DFT results

compound; functional; result
Sr₃As₄(110)/Si(100) heterointerface, coincidence cell 2; r2SCAN+rVV10 with HSE06 band edges; "Ev(Sr₃As₄) - Ev(Si) -0.0761 eV; Ec(Sr₃As₄) - Ec(Si) -0.0613 eV"
Fm-3m LiBr(100) on C2/m Ga2O3(100); r2SCAN+rVV10 with HSE06 band edges; "Ev(LiBr) - Ev(Ga₂O₃) 1.09 eV; Ec(LiBr) - Ec(Ga₂O₃) 3.06 eV"
AlSb(111)B/rhombohedral Ga₂O₃(0001) heterointerface; r2SCAN+rVV10 with HSE06 band edges; "Ev(AlSb) - Ev(Ga₂O₃) 3.84 eV; Ec(AlSb) - Ec(Ga₂O₃) 0.759 eV"
NaBr(100)/CsF(100) heterointerface, coincidence cell 2; r2SCAN+rVV10 with HSE06 band edges; "Ev(NaBr) - Ev(CsF) 0.658 eV; Ec(NaBr) - Ec(CsF) -1.35 eV"